* Ta₃NbS₆ (P6₃22, No. 182): HSE06 hybrid DFT calculated band gap 0.4 eV
* CsLiAg2Br4 (I222): r2SCAN+rVV10 me* 0.48 m₀
* Ca₂AuAl₇ (P4mm, No. 99): r2SCAN meta-GGA reflectance at 450 nm 62 %, reflectance at 550 nm 62 %, reflectance at 633 nm 60 %, reflectance at 650 nm 60 %
* Sr2Pd4InSn3 (P-4m2): r2SCAN meta-GGA unscreened Drude plasma energy 4.84 eV, minimum unscreened plasma energy over polarizations 3.94 eV, first (lowest) plasmon energy 11.72 eV, localized surface plasmon resonance quality factor −ε1/ε2 at 633 nm 1.2, solar-weighted absorptance of an optically thick sample 32 %, luminous transmittance T_lum for a 10 nm thin film 45 %
* Mg3Ag12Al (P4/mmm): r2SCAN meta-GGA imaginary part of the interband dielectric function at 3 eV 6.4, imaginary part of the interband dielectric function at 5 eV 3.4
* Na₂CrMoO₄ (P2/m, No. 10): r2SCAN+U Cr 3d orbital occupancy per atom 4.1, occupied Cr 3d band centre relative to the VBM -2.58 eV, Mo 4d orbital occupancy per atom 4.1, occupied Mo 4d band centre relative to the VBM -2.75 eV, O 2p orbital occupancy per atom 5.1, occupied O 2p band centre relative to the VBM -3.69 eV
* Lu₂CuO₄ (I4/mmm, No. 139): HSE06 hybrid DFT calculated band gap 2.7 eV
* Hf₃MoRu₂ (P4/mmm, No. 123): r2SCAN meta-GGA calculated band gap 0.0 eV
* Er5Sb3 (Pnma), 121Sb Mössbauer spectrum: r2SCAN+rVV10 site-averaged isomer shift δIS (rel. to InSb) 1.83 mm/s
* Ti3Ag2In3 (Immm): r2SCAN meta-GGA (remark: metallic, and in good metals electrons carry most of the heat) Pugh's ratio B/G 2.16, vl 4.53 km s⁻¹, vt 2.43 km s⁻¹, Debye-averaged speed of sound 2.71 km s⁻¹, Debye characteristic temperature 304 K, amorphous limit of the lattice thermal conductivity 0.74 W m-1 K-1
* Li₂Cu₂NpSe₄ (C2/m, No. 12), 237Np nuclear gamma resonance (NGR) spectrum: r2SCAN meta-GGA neptunium isomer shift referenced to NpAl₂ 3 mm/s
* Pr₂Fe₂O₃Se₂ (I4/mmm, No. 139): HSE06 hybrid DFT (remark: 4f levels left out) calculated band gap 2.9 eV
* C10H10CdCl2N2S2 (Fdd2): r2SCAN+rVV10 N 2p orbital occupancy per atom 3.6, occupied N 2p band centre relative to the VBM -7.24 eV, H 1s orbital occupancy per atom 0.6, occupied H 1s band centre relative to the VBM -6.60 eV, Cd 4d orbital occupancy per atom 10, occupied Cd 4d band centre relative to the VBM -7.39 eV
* LaRhPtGa₂ (P4/nmm, No. 129): r2SCAN meta-GGA optical dielectric constant (real part, 633 nm) -0.63, imaginary part of the dielectric constant at a wavelength of 633 nm 13
* Rb3LaDy2Te6 (C2/m): r2SCAN+rVV10 Vzz at the La nucleus 2.14 ×10²¹ V/m², η of the EFG at La 0.11, La quadrupolar coupling constant CQ (absolute value) 10.7 MHz, highest-frequency La NQR line 2.28 MHz
* Li₃Ge₃P₇ (P2₁/m, No. 11): r2SCAN meta-GGA hole effective mass along the b axis 0.20 m₀, hole effective mass at 4° from [101̄] 1.1 m₀, hole effective mass at 25° from [101] 4.9 m₀
* Y2MgGe2 (P4/mbm): r2SCAN meta-GGA reflectance at 450 nm 47 %, reflectance at 550 nm 49 %, reflectance at 633 nm 47 %, reflectance at 650 nm 46 %
* Mo₂O₃F (Cmcm, No. 63): r2SCAN+U ΔEf -2.1 eV per atom
* K8Au2OSe (Cmmm): r2SCAN meta-GGA reflectance at 450 nm 22 %, reflectance at 550 nm 19 %, reflectance at 633 nm 11 %, reflectance at 650 nm 10 %
* MgSiF₆·6H₂O (P2₁/c, No. 14): r2SCAN+rVV10 H 1s orbital occupancy per atom 0.3, occupied H 1s band centre relative to the VBM -6.04 eV, Si 3p orbital occupancy per atom 0.6, occupied Si 3p band centre relative to the VBM -5.04 eV, O 2p orbital occupancy per atom 5.1, occupied O 2p band centre relative to the VBM -2.76 eV
* K4Ru(NO2)6 (R-3): r2SCAN meta-GGA me* 11.00 m₀
* Ba2Au4Ge3As (P-4m2): r2SCAN meta-GGA lightness in the CIE L*a*b* color space 74, CIELAB a* 2, b* value 0.00, CIE 1976 a,b chroma 2
* Ti₂(PO₄)₂(SO₄) (Cc, No. 9): r2SCAN meta-GGA me* 10.00 m₀
* Cs₂LiPuI₅ (Cmc2₁, No. 36): r2SCAN+U local magnetic moment on Pu 5.67 μB
* Rb₂NaPaSe₄ (P2/m, No. 10): HSE06 hybrid DFT calculated band gap 2.3 eV
* Ca₂Rh₄GaAs₃ (P4̄m2, No. 115): r2SCAN meta-GGA hyperbolic spectral bandwidth Δ(ħω) 0.00 eV, average interband ε₂ between 800 and 2500 nm 40
* La₂Ag₃ZnIn₄ (P4̄m2, No. 115): r2SCAN meta-GGA Drude plasma energy ħΩ_p 4.60 eV, RMS Fermi velocity 6.27 ×10⁵ m/s, ρ0λ product 15.3 ×10⁻¹⁶ Ω m², lowest free-carrier plasma energy 3.90 eV, maximum plasma energy ħω_p 4.92 eV, product of resistivity and electron mean free path along the most favourable axis 13.7 ×10⁻¹⁶ Ω m²
* GdRhSi3 (I4mm): r2SCAN meta-GGA gadolinium 5d density of states at the Fermi energy per eV per gadolinium atom 0.29, gadolinium 4f density of states at the Fermi energy per eV per gadolinium atom 0.072, rhodium 4d density of states at the Fermi energy per eV per rhodium atom 0.25, silicon 3p density of states at the Fermi energy per eV per silicon atom 0.22
* Ni3RuGa4 (P4/mmm): r2SCAN meta-GGA optical dielectric constant (real part, 633 nm) -2.2, imaginary part of the dielectric constant at a wavelength of 633 nm 16
* Ba8PtN2 (C2/m): r2SCAN+rVV10 volume magnetization μ0M 0.007 T, spin polarization P at the Fermi energy -6 %
* Au2In3Ga9 (Immm): r2SCAN meta-GGA Ga 4s orbital occupancy per atom 1.2, occupied Ga 4s band center relative to the Fermi level -5.99 eV, Ga 4p orbital occupancy per atom 2.0, occupied Ga 4p band center relative to the Fermi level -3.98 eV
* AgZn2GaO4 (I-42m): HSE06 hybrid DFT calculated Eg (direct) 1.94 eV, calculated band gap in the presence of spin-orbit coupling 1.60 eV